{"formula": "orthorhombic BaSrSb", "sg": "Imm2, orthorhombic", "xc": "MACE-MPA-0 (machine-learned potential)", "incompressibility [GPa]": 26}
{"formula": "cubic SrCrO3", "xc": "PET-OMat-S (machine-learned potential)", "incompressibility [GPa]": 153, "observed": "bulk modulus 178 GPa (perovskite, 298 K, high-pressure x-ray diffraction)"}
{"formula": "tetragonal NaYGe2O6", "sg": "P4/mmm, tetragonal", "xc": "SevenNet-l3i5 (machine-learned potential)", "incompressibility [GPa]": 176}
{"formula": "rhombohedral Zn3Ga2O6", "sg": "R3m, rhombohedral", "xc": "MACE-MPA-0 (machine-learned potential)", "incompressibility [GPa]": 151}